{"formula": "C18H10Br2Cl4N2", "sg": "P2_1/c", "xc": "r2SCAN+rVV10", "distance between the nearest hydrogen and nitrogen atoms [Å]": 1.01, "distance between the nearest carbon and hydrogen atoms [Å]": 1.08, "NN C–C separation [Å]": 1.38, "distance between the nearest carbon and nitrogen atoms [Å]": 1.39, "distance between the nearest carbon and chlorine atoms [Å]": 1.72, "distance between the nearest carbon and bromine atoms [Å]": 1.91}
{"formula": "NbZrSrBaO6", "sg": "F-43m", "xc": "r²SCAN", "distance between the nearest niobium and oxygen atoms [Å]": 2.02, "distance between the nearest zirconium and oxygen atoms [Å]": 2.10, "distance between the nearest barium and oxygen atoms [Å]": 2.92, "distance between the nearest strontium and oxygen atoms [Å]": 2.92}
{"formula": "PbGaPuO5 (lead gallium plutonium oxide)", "sg": "C2/c", "xc": "r2SCAN+U", "distance between the nearest gallium and oxygen atoms [Å]": 1.85, "distance between the nearest plutonium and oxygen atoms [Å]": 2.11, "distance between the nearest lead and oxygen atoms [Å]": 2.43}
{"formula": "KNiSO4F", "sg": "Pna2_1", "xc": "r2SCAN+U", "distance between the nearest sulfur and oxygen atoms [Å]": 1.47, "distance between the nearest nickel and fluorine atoms [Å]": 1.98, "distance between the nearest potassium and fluorine atoms [Å]": 2.55}
{"formula": "Fr2Np3O14Te2", "sg": "P-1", "xc": "r2SCAN+U", "distance between the nearest neptunium and oxygen atoms [Å]": 1.78, "distance between the nearest tellurium and oxygen atoms [Å]": 1.86, "distance between the nearest francium and oxygen atoms [Å]": 3.08}
{"formula": "CsNaGa2I8 (cesium sodium gallium iodide)", "sg": "R-3", "xc": "r2SCAN+rVV10", "distance between the nearest gallium and iodine atoms [Å]": 2.55, "distance between the nearest sodium and iodine atoms [Å]": 3.19, "distance between the nearest cesium and iodine atoms [Å]": 4.09}
{"formula": "LiInCr4O8 (lithium indium chromium oxide)", "sg": "F-43m", "xc": "r2SCAN+U", "distance between the nearest chromium and oxygen atoms [Å]": 1.97, "distance between the nearest lithium and oxygen atoms [Å]": 2.01, "distance between the nearest indium and oxygen atoms [Å]": 2.04}
{"formula": "SrMg2WN4", "sg": "Pmn21", "xc": "r²SCAN", "distance between the nearest tungsten and nitrogen atoms [Å]": 1.86, "distance between the nearest magnesium and nitrogen atoms [Å]": 2.08, "distance between the nearest strontium and nitrogen atoms [Å]": 2.47}